Computed values

Sr₂FeO₃Br (P4/nmm), strontium 3d5/2 core state | HSE06 | binding energy from the valence band top 130.11 eV